r²SCAN+rVV10 predicts that SiMeCl3 adsorbed on bare Cu(111) (undissociated, 1.14 molecules/nm²) (remark: at best metastable, as a reacted form is lower in r2SCAN+rVV10) has a shortest bond from adsorbate Cl to surface Cu of 2.99 Å, a largest change in Si-Cl bond length on adsorption of 0.014 Å, a largest change in Si-C bond length on adsorption of -0.005 Å and a largest change in C-H bond length on adsorption of 0.005 Å.